Simulation summary

| crystal | symmetry | system | functional | remark | result |
|---|---|---|---|---|---|
| Te$_2$V$_3$ | I4/mmm | Se on the Te site, 1 in 10 | rev-vdW-DF2 | doubtful: it includes the strain energy of another functional's geometry | substitutional energy -0.87 eV |
| AlCrPt$_2$ | P4/mmm | Ga on the Al site, 25% Ga | HSE06 | - | D(E) averaged from about 0.4 eV below to about 0.4 eV above E$_F$ 0.344 states/eV per atom; spin polarization ratio near the Fermi energy 34.56 %; net spin magnetization integrated over the cell 16.94 Bohr magnetons; maximum spin magnetic moment on a single atom 3.747 Bohr magnetons |
| Ca$_2$Cu$_3$ | - | (10$\bar{1}$0) thin film, about 11 Å thick, with Sr for the outermost Ca | PBEsol | - | WF 2.89 eV |
| Mg$_3$Ni$_2$Sr | P6/mmm | - | PBEsol | - | D(E) averaged from about 0.4 eV below to about 0.4 eV above E$_F$ 0.543 states/eV per atom; G$_{VRH}$ 30.08 GPa; VRH-averaged elastic modulus E 75.90 GPa; single-crystal elastic constant C11 81.22 GPa; single-crystal elastic constant C12 27.20 GPa; single-crystal elastic constant C13 42.45 GPa |
| AlBa$_2$ | C2/m | (010)-oriented surface, 6.8 Å film | vdW-DF2 | - | D(E) averaged from about 0.2 eV below to about 0.2 eV above E$_F$ 1.407 states/eV per atom |
| Ga$_6$Sn | P4/nbm | (101)-oriented surface, 9.4 Å film | PBEsol | - | surface formation energy 0.61 J/m2 |
| AlPt$_2$Ti | - | (110) thin film, about 8 Å thick, with In for the outermost Al | HSE06 | - | D(E) averaged from about 0.2 eV below to about 0.2 eV above E$_F$ 0.393 states/eV per atom; spin polarization ratio near the Fermi energy -2.41 %; maximum spin magnetic moment on a single atom 0.809 Bohr magnetons |
| ordered W$_{0.5}$Mo$_{0.5}$S$_2$ | Pc | free-standing 2D crystal, 1 layer | MS-PBEl | - | conduction band minimum below the vacuum level 3.91 eV |
| N$_2$OTaY | Pmc2$_1$ | (110)-oriented surface, 12.5 Å film | r²SCAN+D3(BJ) | - | surface formation energy 1.78 J/m2 |
| Rh$_3$V | Pm$\bar{3}$m | Sn on the Rh site, 1 in 24 | HSE06 | doubtful: the average over energy may be far from the value at the Fermi level itself, and can even change the other way | D(E) averaged from about 0.4 eV below to about 0.4 eV above E$_F$ 0.433 states/eV per atom |
| CrO$_4$ScZn | Imma | neutral Zn antisite on the Cr site, 28-atom cell | PBE0 | doubtful | theoretical widest band gap in the vicinity of the Fermi level 2.144 eV |
| ordered In$_{0.6}$Al$_{0.4}$P$_{0.8}$Sb$_{0.2}$ | Cm | neutral In antisite on the Al site (next to 3 P and 1 Sb), 30-atom cell, from the pure elements | PET-OMat-S+D3(BJ) (machine-learned potential) | - | E$_f$ 0.22 eV |
| Mg$_4$O$_7$Zn$_3$ | R3 | neutral missing Zn atom, 28-atom cell, from the pure elements | PBEsol | - | E$_f$ 4.64 eV |
| GaGeMn | P4/nmm | Sn on the Ga site, 1 in 8 | PBEsol | - | D(E) averaged from about 0.4 eV below to about 0.4 eV above E$_F$ 0.604 states/eV per atom; spin polarization ratio near the Fermi energy -43.43 %; maximum spin magnetic moment on a single atom 1.795 Bohr magnetons |
| CoGe$_6$Mg$_7$O$_{21}$ | P$\bar{1}$ | close pair | r²SCAN+rVV10 | doubtful: the run may have ended in a false, metastable or unconverged electronic or spin state | net spin magnetization integrated over the cell 0.000 Bohr magnetons; maximum spin magnetic moment on a single atom 0.045 Bohr magnetons |
| Ni$_3$Ti$_5$ | P4/mmm | (110)-oriented surface, 10.5 Å film | HISS | - | D(E) averaged from about 0.2 eV below to about 0.2 eV above E$_F$ 0.582 states/eV per atom |